Within optB88-vdW, h-BN [P63/mmc] (+0.5% biaxial strain in the (0001) plane) is found to have an energy relative to the unstrained cell of 1.585 meV/atom and a mean in-plane stress, positive in tension of 5.146 GPa.

Within DFT-LDA, Cd5Al3 [Amm2] is found to have a computed band gap of 0.0 eV.

Within DFT (PBE), Co4HfZrSi4 [C2/m] (-0.75% uniaxial strain along [001]) is found to have a lattice constant a of 10.37 Å, a lattice constant b of 3.749 Å, a lattice constant c of 7.425 Å, a density of 7.612 g/cm³, a mean distance to the nearest neighbour of 2.369 Å and a shortest distance from Si to its first shell of neighbours of 2.238 Å.

Cd5Se2Te3 [R3m] was studied in PBE+D3(BJ), where its volume equals 32 Å³/atom.

Sr2ZrRuO6 [I4/m] (+3.6% uniaxial strain along [100]) was studied in DFT (PBEsol), where its lattice constant c equals 8.030 Å, its density equals 5.928 g/cm³, its mean distance to the nearest neighbour equals 2.111 Å, its shortest distance from Ru to its first shell of neighbours equals 1.964 Å, its longest distance from Ru to its first shell of neighbours equals 1.989 Å and its mean transverse strain equals -1.011 %.

Within GFN1-xTB (tight binding), In5GaN6 [Cm] (-0.8% uniaxial strain along [001]) is found to have an energy relative to the unstrained cell of 0.250 meV/atom and a uniaxial stress, positive in tension of -0.601 GPa.

SnPbHf2O6 [Amm2] was studied in DFT (PBE) (remark: without LO-TO splitting), where its top optical phonon equals 710 cm-1.

Within AM05, RhCuAl [P3m1] (at 9 GPa) is found to have a density of states within about 0.2 eV of the Fermi level of 0.440 states/eV per atom and a mean Fermi velocity of 5.642 10⁵ m/s.

WC-type VN [P-6m2] was studied in LDA (VWN) (remark: doubtful: it includes the strain energy of another functional's geometry), where its energy relative to the rocksalt structure equals -208.4 meV/atom.

Sr2PtO2S2 [Imm2] (+0.5% uniaxial strain along [001]) was studied in MACE-MPA-0 (machine-learned potential), where its volume equals 20 Å³/atom.

CdMnTe2 [P-3m1] was studied in DFT-LDA (remark: doubtful), where its density of states within about 0.2 eV of the Fermi level equals 0.679 states/eV per atom.

CoIr2RuSi4 [Pm] (at 6 GPa) was studied in r2SCAN meta-GGA, where its net moment equals 0.1 μB/atom.

Within AM05, PdSi [P213] is found to have a density of states within about 0.2 eV of the Fermi level of 0.334 states/eV per atom.

Hf2V2N3 [R3m] was studied in DFT-LDA, where its density of states within about 0.2 eV of the Fermi level equals 0.389 states/eV per atom.

Within HSE06@PBE, Ga4SeS3 [P3m1] (-1.2% uniaxial strain along [1-100]) is found to have a computed band gap of 2.1 eV.

6H-GeC (started as P63mc) was studied in PET-MAD-S 1.6 (machine-learned potential) (remark: doubtful: it includes the strain energy of another functional's geometry), where its energy relative to the P63/mmc structure equals -442.7 meV/atom.

CoIr3Ge2Si2 [P4mm] was studied in PET-OMat-S (machine-learned potential) (remark: without LO-TO splitting), where its top optical phonon equals 316 cm-1.

Within PET-OMat-S (machine-learned potential), emplectite (CuBiS2) (+1.2% biaxial strain in the (001) plane) is found to have an energy relative to the unstrained cell of 1.263 meV/atom and a mean in-plane stress, positive in tension of 0.733 GPa.

InBP2 [P3m1] (+3% uniaxial strain along [0001], other dimensions held) was studied in DFT-LDA, where its density of states within about 0.2 eV of the Fermi level equals 0.147 states/eV per atom.

Within DFT-LDA, TiVO4 [Cmmm] is found to have a net moment of 0.2 μB/atom.

In3GaSb4 [Pm] was studied in DFT-LDA, where its volume equals 32 Å³/atom.

PbHgSe2 [P3m1] was studied in r2SCAN+rVV10, where its computed smallest direct gap equals 0.862 eV.

Within r2SCAN meta-GGA, TiReGe [P-62m] (-1% uniaxial strain along [11-20]) (remark: doubtful: the k-mesh, or the interpolation on it, may be too coarse) is found to have a density of states within about 0.2 eV of the Fermi level of 0.219 states/eV per atom.

Within SevenNet-0 (machine-learned potential), Cu2Co3 [P-3m1] is found to have an energy of formation of 0.5 eV/atom.